Calculated properties

Task: estimate the r2SCAN ΔSCF on r2SCAN+rVV10 geometries result for a surface Cu atom (bonded to 9 Cu, and to W of the adsorbate; 0.3 Å below the adsorbate-free surface's top heavy atom) beside the adsorbed product of the step WCl5 → WCl4* + Cl* on bare Cu(111) (coverage 1.14 per nm²) (remark: its lab check passed, but had no case like this; may be in another magnetic state; the product may have lower forms).
Answer: Cu 2p3/2 core-level binding energy (CLBE, Fermi-level reference, aligned to one measured peak) 932.86 eV, binding energy offset of the copper 2p3/2 photoemission peak from the substrate's own peak 0.05 eV, initial-state contribution to the Cu 2p3/2 core-level shift relative to the substrate peak 0.74 eV and final-state contribution to the Cu 2p3/2 core-level shift relative to the substrate peak -0.69 eV